According to DFT-r2SCAN, Ga3PtMg (I4mm, no. 107) has a density of states within about 0.2 eV of the Fermi level of 0.319 states/eV per atom.